Computed values

formula, space group, case, method, remark, ionization energy [eV]
(110)-oriented AgCdInSe₃ surface, C222₁, -, r2SCAN+rVV10, -, 5.69
(130)-oriented SrLu₂O₄ surface, Cmcm, -, r2SCAN, -, 4.20
(100)-oriented weberite-type Ag₂Te₂O₇ surface, -, -, r2SCAN, -, 5.17
(001)-oriented monoclinic AlNbO₄ surface, -, -, r2SCAN, -, 7.22
(111̄)-oriented La₂NpO₆ surface, C2/m, -, r2SCAN, -, 5.39
(100)-oriented SrLaScO₄ surface, Cmc2₁, -, r2SCAN, -, 5.58
Rb3NbTe2Se2, Fmm2, (110) surface, r2SCAN+rVV10, -, 5.23
(010)-oriented fergusonite ErNbO₄ surface, -, -, r2SCAN, 4f levels left out, 7.87
(010)-oriented ordered Sr₀.₅Ca₀.₅TiO₃ surface, Pmc2₁, -, r2SCAN, -, 6.15
(010)-oriented Cu₂HgGeS₄ surface, Pc, -, r2SCAN, -, 5.03
(0001)-oriented Ti(CO₃)₂ surface, R3̄, -, r2SCAN+rVV10, -, 8.00
Hf2N2S, P-3m1, (0001) surface, r2SCAN, -, 6.77
(100)-oriented KMgAsO₄ surface, Pna2₁, -, r2SCAN, -, 5.50
(101̄2)-oriented LaCrTeO₆ surface, P3̄1c, -, r2SCAN+U, -, 5.19
(010)-oriented arsenopyrite-type OsAsS surface, -, -, r2SCAN, -, 5.07
(011)-oriented InVO₄-III surface, -, -, r2SCAN+rVV10, -, 7.94